aqueous conversion of [Ce(C3H2O4)(OH)(H2O)4]⁺ (distorted pentagonal bipyramidal, singlet, ligand bound by 2 carboxyl O) to [Ce(C3H3O4)(OH)2(H2O)5]⁺ (dodecahedral, singlet, ligand bound by 1 carboxyl O, protonated at carboxyl O), balanced by liquid water; ligand, in any protonation state: malonate / ωB97M-V/SMD//B3LYP-D4 with no outer waters (remark: not checked against measurements) / standard Gibbs free energy change at 25 °C 20.3 kJ/mol